Calculated properties

AlIrY₄ [F4̄3m, No. 216] / DFT (r2SCAN) / dip position in the reflection spectrum 650 nm / minimum reflectance of the dip 44 %